We ran r²SCAN+rVV10 on the reaction Ga(CH3)3(g) → Ga(CH3)2* + CH3* (dissociative adsorption) at the two atoms of one dimer (bare Ge and bare Ge) on Ge(001)-(2×1):Cl surface, apart from the reacting sites (in-plane supercell area 2.56 nm²) and found that its length of the new Ga-Ge bond in the product is 2.49 Å and its length of the new C-Ge bond in the product is 1.96 Å.